| compound | symmetry | functional | reflectance at 450 nm [%] | reflectance at 550 nm [%] | reflectance at 633 nm [%] | reflectance at 650 nm [%] |
|---|---|---|---|---|---|---|
| CaNb2Ga4 | I4/mmm | DFT-r2SCAN | 43 | 47 | 45 | 44 |
| Sr2Ni4GeAs3 | P-4m2, no. 115 | DFT-r2SCAN | 24 | 47 | 54 | 55 |
| BaRhSn2Ge | I4mm, no. 107 | DFT-r2SCAN | 51 | 48 | 51 | 52 |
| SrZn2Al4 | Cmmm, no. 65 | DFT-r2SCAN | 71 | 70 | 71 | 71 |